Computed values

ZnTaN$_2$ in P4/mmm, tetragonal, at the lattice parameters of MgTaN$_2$ / LDA (VWN) / electronic density of states near the Fermi level (within about 0.2 eV) 0.204 states/eV per atom / mean magnitude of the group velocity on the Fermi surface 8.215 10⁵ m/s
In$_2$GaAs$_2$Sb in P3m1, trigonal, under uniaxial strain of +0.8% in the [0001] direction / DFT-r2SCAN / electronic density of states near the Fermi level (within about 0.2 eV) 0.048 states/eV per atom / E$_{strained}$ − E$_{unstrained}$ 0.549 meV atom⁻¹ / σ (uniaxial, tension positive) 0.769 GPa
LaPt$_4$Al$_3$ in R$\bar{3}$m, rhombohedral / SG4 / electronic density of states near the Fermi level (within about 0.2 eV) 0.291 states/eV per atom
Ti$_2$NiAu in P4mm, tetragonal, under biaxial strain of -2.4% in the (100) plane / DFT (LDA) / electronic density of states near the Fermi level (within about 0.2 eV) 0.746 states/eV per atom / mean magnitude of the group velocity on the Fermi surface 2.978 10⁵ m/s / E$_{strained}$ − E$_{unstrained}$ 10.09 meV atom⁻¹ / average of the two in-plane principal stresses (tension taken as positive) -4.508 GPa